Simulation summary

Within PBEsol ΔSCF on r2SCAN+rVV10 geometries, a Cl atom (bonded to Hf, and to Al of the surface; Cl-Hf 2.59 Å, Cl-surface Al 2.27 Å; one of 2 alike) of intact adsorbed HfCl4 on bare α-Al2O3(0001) (coverage 0.73 per nm²) (remark: its lab check passed, but had no case like this; at best metastable, as a reacted form is lower) is found to have a Cl 2p3/2 core-electron binding energy (CEBE) from the adsorbate-free substrate's vacuum level on a scale anchored to one measured line of 204.63 eV.
Within r2SCAN ΔSCF on r2SCAN+rVV10 geometries, a Cl atom (in Cl3Zr; bonded to Zr) of the adsorbed product of the step O-H* + ZrCl4 → O-ZrCl3* + HCl on hydroxylated monoclinic HfO2(-111) surface (2.3 terminal OH/nm², 2.3 bridging OH/nm²) (coverage 0.76 per nm²) (remark: its lab check passed, but had no case like this; the product may have lower forms) is found to have a Cl 2p3/2 core-electron binding energy (CEBE) from the adsorbate-free substrate's vacuum level on a scale anchored to one measured line of 203.74 eV.
A Cl atom (bonded to Al, and to Si of the surface) of intact adsorbed AlMe2Cl on dried amorphous SiO2, with strained, exposed Si and 1.4 free OH per nm² (coverage 0.69 per nm²) was studied in HSE06 ΔSCF on r2SCAN+rVV10 geometries (remark: its lab check passed, but had no case like this; one small patch, and a learned potential made the glass; the surface is metastable, as it has a lower form; at best metastable, as a reacted form is lower), where its Cl 2p3/2 core-electron binding energy (CEBE) from the adsorbate-free substrate's vacuum level on a scale anchored to one measured line equals 206.46 eV.
A Cl atom (bonded to Mo, and to Ru of the surface; one of 2 alike) of intact adsorbed MoCl5 on adsorbate-free Ru(0001) (coverage 0.99 per nm²) was studied in r2SCAN ΔSCF on r2SCAN+rVV10 geometries (remark: its lab check passed, but had no case like this), where its Cl 2p3/2 core-electron binding energy (CEBE) from EF on a scale anchored to one measured line equals 198.64 eV.
Within HSE06 ΔSCF on r2SCAN+rVV10 geometries, a Cl atom (bonded to Al; one of 3 alike) of intact adsorbed AlCl3 on Si(100)-(2×1):Cl with Cl–Si–Si–Cl dimers (coverage 0.85 per nm²) (remark: its lab check passed, but had no case like this) is found to have a Cl 2p3/2 core-electron binding energy (CEBE) from the adsorbate-free substrate's vacuum level on a scale anchored to one measured line of 204.15 eV.
Within HSE06 ΔSCF on r2SCAN+rVV10 geometries, a Cl atom (bonded to 2 Zn of the surface) of reacted HCl (split into Cl (on Zn) and H (on O)) on pristine surface of amorphous InGaZnO4 (coverage 0.86 per nm²) (remark: its lab check passed, but had no case like this; one small patch, and a learned potential made the glass; other products may be lower) is found to have a Cl 2p3/2 core-electron binding energy (CEBE) from the adsorbate-free substrate's vacuum level on a scale anchored to one measured line of 204.58 eV.
Within PBEsol ΔSCF on r2SCAN+rVV10 geometries, a Cl atom (in ClMo; bonded to Mo) of reacted MoCl5 (split into ClMo (on Mo) and 4 × Cl (on Mo)) on adsorbate-free Mo(110) (coverage 0.89 per nm²) (remark: its lab check passed, but had no case like this; other products may be lower; a charge-transfer final state, so the main line may lie higher) is found to have a Cl 2p3/2 core-electron binding energy (CEBE) from EF on a scale anchored to one measured line of 197.98 eV.
Within r2SCAN ΔSCF on r2SCAN+rVV10 geometries, a Cl atom (bonded to Ta, and to Ni of the surface; Cl-Ta 2.39 Å, Cl-surface Ni 2.26 Å) of intact adsorbed TaCl5 on pristine NiSi(010) in the Pnma setting with b as the smallest lattice parameter (coverage 0.89 per nm²) (remark: its lab check passed, but had no case like this; the thin slab distorts; the surface is metastable, as it has a lower form; at best metastable, as a reacted form is lower) is found to have a Cl 2p3/2 core-electron binding energy (CEBE) from EF on a scale anchored to one measured line of 199.13 eV.